DFT results

Within DFT-PBEsol, MgTaCo2 (Fm-3m) is found to have a volume per atom of 13.2 Å³ per atom. Sc2YAlN4 (No. 99) was studied in DFT-HSE06, where its volume per atom equals 11.7 Å³ per atom. Mg5RhAg (No. 123) was studied in AM05, where its volume per atom equals 19.7 Å³ per atom. H2V2O5 (No. 12) (-2.4% (001) biaxial strain) was studied in PET-OMat-S (machine-learned potential), where its volume per atom equals 9.8 Å³ per atom. Within PET-OMat-S (machine-learned potential), CsHN2MoO9 (P21/c) is found to have a volume per atom of 18.2 Å³ per atom. Within DFT-r2SCAN, Pt2Pd5 (C2/m) is found to have a volume per atom of 15.0 Å³ per atom. Within DFT-PBEsol, TiMnV4Mo2 (No. 59) (-2.4% (001) biaxial strain) is found to have a volume per atom of 13.3 Å³ per atom. Within rVV10, W2VSnS8 (Imm2) (-1.5% biaxial strain in the (010) plane) is found to have a volume per atom of 19.2 Å³ per atom. Within DFT-PBEsol, LiLa2O3H (No. 71) is found to have a volume per atom of 12.1 Å³ per atom. Within DFT-r2SCAN, Sc3Cu4 (No. 139) (+1.6% (001) biaxial strain) is found to have a volume per atom of 16.5 Å³ per atom. Within DFT-PBEsol, WCo2Pt (No. 123) is found to have a volume per atom of 12.5 Å³ per atom. Ag5SbO4Te (P4/nmm) was studied in DFT-PBEsol, where its volume per atom equals 17.3 Å³ per atom. Ni3ZnO7 (R-3) (-1% biaxial strain in the (0001) plane) was studied in DFT-HSE06, where its volume per atom equals 10.0 Å³ per atom. InSc2CSn (No. 123) was studied in DFT-PBEsol, where its volume per atom equals 18.5 Å³ per atom. Ca4Zr3O10 (No. 139) (under 6 GPa) was studied in DFT-HSE06, where its volume per atom equals 13.5 Å³ per atom. Within PET-OMAD-S (machine-learned potential), ordered Sn0.5Ge0.5Si2C2 (No. 8) (-2.4% (010) biaxial strain) is found to have a volume per atom of 12.6 Å³ per atom.